Computed values

GGA-PBEsol run on orthorhombic CdClCs2I3 [Immm, #71] finished: elastic Debye temperature θ_D = 97.90 K
MACE-MPA-0 (machine-learned potential) run on monoclinic CrN2Nb [Cm, #8] finished: elastic Debye temperature θ_D = 618.2 K